Computed values

HSE gives Ni on Ti's site in anatase TiO2 in I41/amd (charge +1, spin 1/2, about Cs symmetry, nucleus: O with 1 Ni at 1.84 Å and 2 Ti at 2.17 to 2.39 Å, with the most spin) (remark: a lower, rearranged state exists) a Np↑ − Np↓ in the atom's PAW sphere of 0.746 electrons.

PBEsol on HSE06 geometries predicts that an O vacancy with added H (charge 0; spin moment 1 μB; 1.6 Å into the amorphous SiO2 from the interface at the Si face (0001) of 4H-SiC; nearest its centre are Si at 0.7 Å, O at 1.5 Å and O at 1.5 Å) in a stack of nitrided SiO2 on the polar faces of 4H-SiC (remark: atoms' shifts narrowly missed their lab check; one small model of the interface; a lower structure may be missing) has an initial-state shift in the 2p binding energy of one silicon atom caused by the defect centered 0.7 Å away of -0.49 eV, an initial-state O 1s core-electron binding energy shift (ΔCEBE) induced by the defect on one atom lying 1.5 Å from its centre, the lower in value of 2 classes at that radius of -0.20 eV, a defect-induced O 1s core-level binding energy shift (initial-state approximation, single atom at 1.5 Å from the defect centre, higher-valued of 2 groups there) of -0.01 eV, an initial-state shift in the 1s binding energy of one nitrogen atom caused by the defect centered 1.8 Å away of -0.03 eV, an initial-state shift in the 2p binding energy of one silicon atom caused by the defect centered 2.8 Å away of -0.02 eV and an initial-state shift in the 2p binding energy of one silicon atom caused by the defect centered 3.0 Å away of -0.08 eV.

HISS gives W replacing Ga, plus added H, near the interface of an amorphous SiO2 layer on amorphous InGaZnO4 (distance from interface 1 into the amorphous InGaZnO4: 0.3 Å) (remark: one site in one model; the passivant doesn't stay bonded at the defect; an unsure charge correction; its depth differs with its charge; not checked against measurements) a hydrogen binding energy (positive when bound, relative to the free atom) for EF at the top of the valence band of amorphous InGaZnO4 of 5.93 eV and a dissociation energy for release of a free H atom, EF at midgap of a-InGaZnO4 of 4.16 eV.

r2SCAN ΔSCF predicts that an O atom (neighbours Zn at 2.04 Å (which has 4 O), In at 2.07 Å (5 O), In at 2.11 Å (5 O), Zn at 2.15 Å (4 O); 3.03 Å from the defect) at interstitial H (charge -1; as H on metal; nearest metals Zn at 1.6 Å, Zn at 2.4 Å, In at 2.7 Å, In at 3.3 Å and In at 3.4 Å) in indium zinc oxide (amorphous, 2 In per 1 Zn) (remark: not checked against measurements; a learned potential made the glass; usually not the lowest form at this charge; without the cell's charged background, about 0.2 eV higher per unit of positive charge) has an O 1s XPS binding energy shift vs. the mean over O atoms in the defect-free film of 0.41 eV.

PBEsol ΔSCF on r2SCAN+rVV10 geometries gives a surface Pt atom (bonded to 9 Pt, and to Co of the adsorbate; level with the adsorbate-free surface's top heavy atom) beside the adsorbed product of the step CoCp(CO)2 → Co(C5H5)(CO)* + CO* on clean Pt(111) surface (θ = 0.94 nm⁻²) (remark: its lab check passed, but had no case like this; not fully relaxed in its magnetic state; the product may have lower forms) a Pt 4f7/2 BE (vs. EF, one-point calibration to experiment) of 71.06 eV and a Pt 4f7/2 binding energy shift relative to the substrate peak of 0.00 eV.

HSE06-D3(BJ)//r2SCAN+rVV10 predicts that the reaction O-H* + O-Ta(NMe2)4* → (O)2Ta(NMe2)3* + HNMe2 (later ligand exchange; following O-H* + Ta(NMe2)5 → O-Ta(NMe2)4* + HNMe2; the grafted Ta is bonded to one O of the surface) on 2×1-reconstructed silicon (100) surface with each dimer capped by one OH and one H, every OH at the same end along the row (simulation cell of area 1.18 nm²) (remark: not checked against measurements; may be largely strain) has a reaction energy ΔE with the products at infinite separation of -0.04 eV, a surface reaction energy before desorption of the gaseous product of -0.42 eV and a desorption energy of the gas-phase product of 0.38 eV.

HSE06 on r2SCAN geometries gives an O atom (bonded to 2 In and 1 Zn at 1.96 to 2.06 Å) in indium zinc oxide (amorphous, 1 In per 2 Zn) (defect-free quenched configuration #5) (remark: such values missed their lab check; a learned potential made the glass) a ¹⁷O quadrupolar coupling constant C_Q of 4.53 MHz.

LAK on r2SCAN geometries gives an O atom (bonded to 1 In and 2 Ga; 3.24 Å from the defect) at an O vacancy (charge 0; the missing O was bonded to 2 Ga and 1 Zn; nearest metals Ga at 1.5 Å, Ga at 1.6 Å, Zn at 2.2 Å, Zn at 3.6 Å and Zn at 3.6 Å) in non-crystalline In–Ga–Zn oxide with [In]:[Ga]:[Zn] = 1:4:1 (remark: such values missed their lab check; a learned potential made the glass) a ¹⁷O quadrupolar coupling constant C_Q of 5.39 MHz.

r2SCAN+rVV10 gives the etch step (*Ge)2(*GeH)Si(OH) + HCl(g) → (*Ge)(*GeH)SiCl(OH) + *GeH (HCl breaking the Si-Ge back bond) on dimerized Si0.5Ge0.5(100) with OH at the Si end and H at the Ge end of each dimer, on alternating sides of the row (Si site with initial bond lengths Si-O 1.66 Å and Si-Ge 2.38, 2.39, 2.46 Å, breaking the 2.39 Å bond, 1.22 nm² cell) (remark: one random arrangement of the alloy) a ZPE(adsorbed reactant state) − ZPE(separated reactants) of 0.06 eV and a ZPE correction to ΔE_rxn (product relative to separated reactants) of 0.08 eV.

HSEsol predicts that a defect pair of yttrium on the aluminum site and zinc on the aluminum site (YAl–ZnAl) in sapphire (Al2O3) (ground-state configuration in each charge state) (remark: the supercell may bias an open shell's anisotropy; not checked against measurements) has a P_min (q = +1, EF at VBM), lowest principal value of the elastic dipole tensor Pij (P > 0 for expansion) of 26.1 eV, a P2 (principal elastic dipole components ordered P1 ≤ P2 ≤ P3, positive = expansive), q = +1, EF = E_VBM of 29.8 eV and a largest elastic dipole eigenvalue at charge +1, Fermi energy at the valence-band maximum (positive if the lattice expands) of 35.3 eV.

r2SCAN molecular dynamics gives the recoil ejection of HfF from the surface of rearranged form of bare monoclinic HfO2(001), then modified (O replaced by 2 F: 2.8 per nm²) (kick along the outward normal to the group HfF as a whole with ligands that it shared with its neighbours, which has 4 Hf-O, 1 Hf-F and 1 F-Hf bonds to the surface and whose Hf lies 1.21 Å below the highest atom, 1.06 nm² cell at 0 K, one trajectory after a recoil of 21.16 eV, the departing fragment being the kicked atoms with any ligands that hung on them, less any that have broken away) an out-of-plane kinetic energy of the departing fragment at 115.41 fs of 4.26 eV, an out-of-plane kinetic energy of the departing fragment at 140.88 fs of 2.54 eV, an out-of-plane kinetic energy of the departing fragment at 175.97 fs of 2.22 eV, an out-of-plane kinetic energy of the departing fragment at 207.69 fs of 2.28 eV and an out-of-plane kinetic energy of the departing fragment at 242.48 fs of 2.29 eV.

RPBE gives a single Ni adatom on Ta(110) under 1.5% of biaxial tension (remark: not checked against measurements) a lowest hopping diffusion barrier of 0.479 eV.